Calculated properties

| Compound | Case | Functional | Remark | Result |
|---|---|---|---|---|
| monoclinic HfO₂ (P21/c) alloyed with Sc and V at 9.38% and 9.38% of the metal sites, respectively | fully relaxed Hf₂₆Sc₃V₃O₆₄ supercell, one special quasi-random structure | DFT-HSE06 | not checked against measurements | computed band gap (counting any defect levels) 3.54 eV |
| La-doped rutile TiO₂ with 1 La replacing Ti and 1 interstitial Li per 16 formula units | most favorable arrangement found, P1 symmetry, no external stress | DD-PBE0 on r2SCAN+rVV10 geometries | not checked against measurements; the rutile cell is partly reconstructed; the rutile cell can't hold a distortion that may lower it | computed band gap 3.32 eV |
| 6-layer stack of BN in Ab Bc Ab Bc Ca Bc stacking | anion positions in capital letters, lowest atomic plane first | HSE06 on r2SCAN+rVV10 geometries | not checked against measurements | computed band gap 5.51 eV |
| wurtzite GaN with In on 16.7% of the cation sites | (0001) film at -3% biaxial strain, one quasi-random Ga40In8N48 cell, uniform polarization reversal through the layered hexagonal structure | HSE06 on r2SCAN+rVV10 geometries | - | computed band gap (at the transition state) 2.31 eV |
| polar Pca2₁ phase of Hf₀.₅Zr₀.₅O₂ with 3.12 cat.% Be and compensating vacancies on 1.56% of O sites | εxx = εyy = 0% referred to the polar phase's (001) plane, this phase's own lowest-energy orientation, one SQS realization, Zr₁₆Hf₁₅BeO₆₃ | HSE06 on r2SCAN+rVV10 geometries | not checked against measurements | computed band gap (counting any defect levels) 5.44 eV |
| Al₀.₇₅Sc₀.₂₅N:Mg,Hf (4.17 and 4.17 cat%, respectively), layered hexagonal structure with the layers fixed flat | fully relaxed Al₃₂Sc₁₂Hf₂Mg₂N₄₈ supercell, one special quasi-random structure | DFT (LDA) | the same calculation in HSE06 missed its lab check | computed band gap (counting any defect levels) 1.67 eV |
| wurtzite AlN co-doped with Sr (12.5% of cation sites) and Hf (12.5% of cation sites) | unstressed, one Al₃₆Sr₆Hf₆N₄₈ SQS, +P to −P along the lowest unconstrained path located, 48 f.u. switched | HSE06 on r2SCAN+rVV10 geometries | - | computed band gap (at the transition state) 2.81 eV |
| layered hexagonal (held flat) AlN with Mg on 16.7% of the cation sites and Ti on 16.7% of the cation sites | clamped to the wurtzite phase's (0001) plane at -3% biaxial strain, one quasi-random Al32Mg8Ti8N48 cell | HSE06 on r2SCAN+rVV10 geometries | this method missed its lab check | computed band gap (counting any defect levels) 1.61 eV |
| wurtzite Al0.67Sc0.33N with Ti on 8.33% of the cation sites and C on 8.33% of the anion sites | stress-free, one quasi-random Al28Sc16Ti4C4N44 cell, uniform polarization reversal through the layered hexagonal structure | HSE06 on r2SCAN+rVV10 geometries | - | computed band gap (at the transition state) 1.91 eV |
| polar o-ZrO₂ co-doped on the cation sublattice with Y (9.38%) and V (9.38%) | fully relaxed Zr₂₆Y₃V₃O₆₄ supercell, one special quasi-random structure | HSE06 on r2SCAN+rVV10 geometries | not checked against measurements; the polar phase is strongly distorted | computed band gap (counting any defect levels) 3.53 eV |
| wurtzite Al₀.₇₅Sc₀.₂₅N co-doped with Zn (8.33% of cation sites) and Hf (8.33% of cation sites) | fully relaxed Al₂₈Sc₁₂Hf₄Zn₄N₄₈ supercell, one special quasi-random structure | HSE06 on r2SCAN+rVV10 geometries | this method missed its lab check | computed band gap (counting any defect levels) 3.35 eV |
| tetragonal (P42/nmc) HfO2 with Sc on 12.5% of the cation sites and compensating vacancies on 3.12% of the O sites | clamped to the polar phase's (001) plane at -2% biaxial strain, in its own lowest orientation, one quasi-random Hf28Sc4O62 cell | DFT-PBEsol | not checked against measurements | computed band gap (counting any defect levels) 4.27 eV |
| rock salt ZnO with Se on 4.17% of the anion sites | stress-free, Zn48O46Se2 cell | DFT (LDA) | the same calculation in HSE06 missed its lab check | computed band gap (counting any defect levels) 0.89 eV |
| polar Pca2₁ phase of Hf₀.₅Zr₀.₅O₂ with 6.25 cat.% Tb and compensating vacancies on 1.56% of O sites | fully relaxed Hf₁₅Zr₁₅Tb₂O₆₃ supercell, one special quasi-random structure | HSE06 on r2SCAN+rVV10 geometries | not checked against measurements; 4f levels left out | computed band gap (counting any defect levels) 4.87 eV |
| layered hexagonal (held flat) Al0.67Sc0.33N with Mg on 2.08% of the cation sites and Si on 2.08% of the cation sites | stress-free, one quasi-random Al30Sc16SiMgN48 cell | HSE06 on r2SCAN+rVV10 geometries | this method missed its lab check | computed band gap (counting any defect levels) 2.88 eV |
| a (111) superlattice of perovskite CaTiO3 and CaHfO3 | 2 and 2 cation planes in turn, stress-free, space group Pc | r2SCAN+rVV10 | not checked against measurements | computed band gap 3.31 eV |
| Al-doped tetragonal (P42/nmc) ZrO₂ with Al on 12.5% of cation sites and compensating vacancies on 3.12% of O sites | εxx = εyy = 0% referred to the polar phase's (001) plane, this phase's own lowest-energy orientation, one SQS realization, Zr₂₈Al₄O₆₂ | HSE06 on r2SCAN+rVV10 geometries | not checked against measurements; the tetragonal cell is distorted, and is tetragonal only on average | computed band gap (counting any defect levels) 5.42 eV |
| 2L WSSe (SeWS–SWSe, AbA BcB stacking) | vertical pressure Pz = 4 GPa, site labels in bottom-up order, uppercase anions | optB86b-vdW | not checked against measurements | computed band gap 0.85 eV |
| wurtzite GaN co-doped with Be (12.5% of cation sites) and Si (12.5% of cation sites) | fully relaxed Ga₃₆Be₆Si₆N₄₈ supercell, one special quasi-random structure | HSE06 on r2SCAN+rVV10 geometries | this method missed its lab check | computed band gap (counting any defect levels) 3.30 eV |
| GaN:Zn,Zr (8.33 and 8.33 cat%, respectively), layered hexagonal structure with the layers fixed flat | Ga₄₀Zn₄Zr₄N₄₈ SQS supercell, one configuration, coherent with wurtzite (0001) at -2% biaxial strain | DFT-PBEsol | the same calculation in HSE06 missed its lab check | computed band gap (counting any defect levels) 1.57 eV |
| GaN:Zn,Ti (16.7 and 16.7 cat%, respectively), layered hexagonal structure with the layers fixed flat | Ga₃₂Zn₈Ti₈N₄₈ SQS supercell, one configuration, coherent with wurtzite (0001) at 0% biaxial strain | HSE06 on r2SCAN+rVV10 geometries | this method missed its lab check | computed band gap (counting any defect levels) 2.30 eV |
| non-polar orthorhombic (Pbcn) HfO2 with Sc on 9.38% of the cation sites and P on 9.38% of the cation sites | stress-free, one quasi-random Hf26Sc3P3O64 cell | HSE06 on r2SCAN+rVV10 geometries | not checked against measurements | computed band gap (counting any defect levels) 5.50 eV |
| Al₀.₆₇Sc₀.₃₃N:Hf,C (layered hexagonal, planarity enforced, Hf = 4.17% of cations, C = 4.17% of anions) | fully relaxed Al₃₀Sc₁₆Hf₂C₂N₄₆ supercell, one special quasi-random structure | HSE06 on r2SCAN+rVV10 geometries | this method missed its lab check | computed band gap (counting any defect levels) 1.92 eV |
| Sc,W co-doped antipolar orthorhombic Pbca ZrO₂ with 6.25% Sc and 3.12% W on the cation sites | fully relaxed Zr₂₉Sc₂WO₆₄ supercell, one special quasi-random structure | r2SCAN+rVV10 | not checked against measurements | computed band gap (counting any defect levels) 3.00 eV |